1. zirconium triiodide in #193: r2SCAN+rVV10 bulk modulus 16 GPa